Computed values

As3Bi2I3Sc2 (space group #12) by DFT-LDA => D(E) averaged from about 0.2 eV below to about 0.2 eV above EF 0.182 states/eV per atom
AlGeSr, slab cut parallel to the (11-20) plane, approximately 11 Å thick, indexed in the ordered unit cell, with Ga on the outermost Al sites by DFT (PBEsol) => D(E) averaged from about 0.2 eV below to about 0.2 eV above EF 0.461 states/eV per atom
CdI2-type PtSe2, free-standing 2D crystal, 4-layer-thick film by DFT (PBE) (remark: doubtful) => D(E) averaged from about 0.2 eV below to about 0.2 eV above EF 0.174 states/eV per atom
(001) rock-salt LaSe surface, t_film = 9.2 Å by DFT (PBE) => D(E) averaged from about 0.2 eV below to about 0.2 eV above EF 0.514 states/eV per atom